First-principles data

Crystal, Symmetry, System, Method, Work function [eV]
Rb2WBr6, #225, "(111) slab, film thickness 6.0 Å", optB88-vdW, 4.40
NbCu2, #191, "(10-11) slab, film thickness 10.5 Å", r2SCAN+D3(BJ)-ATM, 4.36
YbAu2, #139, "(110) slab, film thickness 10.3 Å", DFT (r2SCAN), 3.46
Hf4CoBi2, I4/mcm, "(101) surface, 11.5 Å film", r2SCAN+rVV10, 3.61